{"compound": "zinc-blende Si₀.₅Ge₀.₅", "space_group": "No. 216", "system": "defect pair of the Ge vacancy and the Si vacancy, an ordered alloy, charge +1, spin 1/2, about Cs symmetry, nucleus: Si with 3 Ge at 2.42 to 2.54 Å, 3.65 Å from the atom with the most spin, mean of 2 alike", "method": "r2SCAN on HSE06 geometries", "net spin on the atom (in its Voronoi cell) [electrons]": 0.015}
{"compound": "a-Ga-Zn-O (cation ratio Ga:Zn = 1:1)", "system": "Zn atom (bonded to 4 O; 3.89 Å from the defect) at interstitial H (charge +1; as a hydroxyl; nearest metals Ga at 2.2 Å, Zn at 2.4 Å, Zn at 2.5 Å, Zn at 2.6 Å and Ga at 2.7 Å)", "method": "r²SCAN", "remark": "not checked against measurements; a learned potential made the glass; without the cell's charged background, about 0.2 eV higher per unit of positive charge; with the core hole its sign may differ", "initial-state Zn 1s binding-energy shift (relative to its element's mean in the defect-free film) [eV]": -0.33, "initial-state Zn 1s binding-energy shift (relative to the same atom without the defect) [eV]": -0.03}
{"compound": "gaseous AsH(iPr)", "system": "name: hydrido(isopropyl)arsenic", "method": "binary-encounter-Bethe (BEB) theory on Hartree-Fock orbitals with an ωB97M-V threshold", "remark": "not checked against measurements", "electron-impact ionization rate coefficient (Maxwellian electrons, kT = 2 eV) [m³/s]": 5e-16, "electron-impact ionization rate coefficient (Maxwellian electrons, kT = 3 eV) [m³/s]": 3.4e-15, "electron-impact ionization rate coefficient (Maxwellian electrons, kT = 5 eV) [m³/s]": 2e-14, "electron-impact ionization rate coefficient (Maxwellian electrons, kT = 10 eV) [m³/s]": 9.4e-14}
{"compound": "rock-salt MgO", "system": "defect pair of the Mg vacancy and the H interstitial, charge +1, spin 1, about Cs symmetry, nucleus: O with 6 Mg at 2.08 to 2.14 Å, 2.94 Å from the atom with the most spin, mean of 4 alike", "method": "HSE06", "remark": "HSE06, which gave the structure, may spread the hole too far", "net p spin on the atom (in its PAW sphere) [electrons]": 0.025}
{"compound": "interstitial H in amorphous InGaZnO4 of low density (5.24 g/cm³)", "system": "168-atom sample no. 7", "method": "DD-PBE0 + transition-state theory with r2SCAN prefactors", "remark": "a learned potential made the glass; the activation energy is too high, to judge by measurements", "log10 of the defect's diffusivity in cm²/s (at 100 °C, Fermi level at the conduction band minimum, with trapping at charge -1)": -27.8, "log10 of the defect's diffusivity in cm²/s (at 200 °C, Fermi level at the conduction band minimum, with trapping at charge -1)": -22.0, "log10 of the defect's diffusivity in cm²/s (at 300 °C, Fermi level at the conduction band minimum, with trapping at charge -1)": -18.2, "log10 of the defect's diffusivity in cm²/s (at 400 °C, Fermi level at the conduction band minimum, with trapping at charge -1)": -15.5}
{"compound": "isolated system of one neutral zinc atom and one neutral tungsten atom", "system": "for the lowest state found, signed by the polarity of the tungsten end", "method": "scalar-relativistic r2SCAN", "dipole moment (0.35 Å apart) [D]": -0.66, "dipole moment (0.4 Å apart) [D]": 1.54, "dipole moment (0.45 Å apart) [D]": 2.84, "dipole moment (0.5 Å apart) [D]": 3.26, "dipole moment (0.6 Å apart) [D]": 5.45, "dipole moment (0.7 Å apart) [D]": 3.59}
{"compound": "otherwise clean 2×1-reconstructed Ge(001) under an in-plane strain of −3.0%", "system": "reaction H* + H* → H2(g) (recombinative desorption) at the two atoms of one dimer (Ge-H and Ge-H), slab model with a 2.41 nm² lateral cell", "method": "RPBE//r2SCAN+rVV10", "remark": "r2SCAN+rVV10 missed its lab check on barriers; a higher saddle may lie on the way; other bonds change too; the surface rearranged as it relaxed", "activation barrier [eV]": 1.73, "reverse barrier (from the adsorbed products) [eV]": 1.07}
{"compound": "Sb in place of one Ni atom in the top plane of the Ni-terminated δ-Ni2Si(100) surface", "system": "axes b < a < c", "method": "BEEF-vdW on rescaled rev-vdW-DF2 geometries", "remark": "the same calculation in rev-vdW-DF2 missed its lab check on pure metals; reference state: run without spin, though it may be magnetic", "segregation energy (from the like site 4.4 Å deep, negative if this site is favored) [eV]": -4.10}
{"compound": "dissociative electron attachment to gas-phase Cr(CO)₅ producing Cr(CO)₄⁻ and CO", "method": "B2GP-PLYP-D3(BJ)//ωB97X-D3(BJ)", "remark": "not checked against measurements; spin-contaminated", "thermochemical threshold energy at 0 K [eV]": 0.10}
{"compound": "the gas-phase dissociative electron attachment e⁻ + ZrHCl → ZrCl⁻ + H", "method": "B2GP-PLYP-D3(BJ)//ωB97X-D3(BJ)", "remark": "not checked against measurements; spin-contaminated", "thermochemical threshold energy at 0 K [eV]": 2.00}
{"compound": "reaction Ru(acac)2* → Ru(acac)* + acac* on Al-terminated RuAl(100)", "system": "acac: acetylacetonate", "method": "optB88-vdW//rev-vdW-DF2", "remark": "this method puts whole depositions too far uphill", "reaction energy (each species adsorbed separately) [eV]": 0.41}
{"compound": "tetragonal BaTiO₃", "space_group": "No. 99", "system": "B atom occupying an O lattice site, site 1b, first coordination shell 2 × Ti, average site–Ti distance 2.05 Å", "method": "r²SCAN", "remark": "the perfect host is probably unstable at 0 K; this charge state isn't settled", "distance from the B atom to its nearest neighbour, O (charge +5) [Å]": 1.37, "displacement of the B atom from the lattice site (charge +5) [Å]": 2.49, "distance from the B atom to its nearest neighbour, Ti (charge -2) [Å]": 2.06, "displacement of the B atom from the lattice site (charge -2) [Å]": 0.09, "distance from the B atom to its nearest neighbour, Ti (charge -3) [Å]": 2.02, "displacement of the B atom from the lattice site (charge -3) [Å]": 0.09}
{"compound": "Pt2Si", "space_group": "I4/mmm", "system": "jump of one host Pt atom into a neighboring Pt vacancy, 2.98 Å jump with fractional vector 0, 0, -0.5", "method": "LAK + a wind-force scattering model", "remark": "the same calculation in r2SCAN missed its lab check; the scattering model may not suit this case; the calculated sign isn't robust; its sign is often wrong in transition metals; the jump passes through an intermediate minimum", "electron-wind coefficient K, the wind's effective charge times the resistivity (negative if pushed along the electron flow) (current along the jump) [μΩ cm]": 18}
{"compound": "dissociative electron ionisation of an isolated HOCO molecule into CO⁺, neutral OH and 2 outgoing electrons", "system": "parent molecule: hydroxyformyl radical", "method": "CCSD(T)//ωB97X-D3(BJ)", "remark": "not checked against measurements", "thermochemical threshold energy at 0 K [eV]": 14.95}
{"compound": "As-for-Si substitution at the (211) twin boundary in C11b WSi₂", "system": "X_Si substitutional at the GB, distance to GB plane 2.5 Å, one X atom per 0.85 nm²", "method": "r²SCAN", "remark": "not checked against measurements", "segregation energy from a substitutional site in bulk WSi2 (negative if bound) [eV]": -0.29}
{"compound": "a-In–Ga–Zn–O with cation ratio In:Ga:Zn = 1:2:1", "system": "O atom (bonded to 2 In and 1 Ga; 2.53 Å from the defect) at interstitial H (charge -1; as a hydroxyl; nearest metals In at 2.6 Å, Ga at 2.6 Å, In at 2.6 Å, Ga at 2.9 Å and Ga at 3.3 Å)", "method": "HSE06 on r2SCAN geometries", "remark": "such values missed their lab check; a learned potential made the glass; metals trap two of the electrons, and in HSE06 such forms are almost never as stable as charge +1; includes a lasting rearrangement of the glass", "quadrupole coupling C_Q of ¹⁷O [MHz]": 5.07}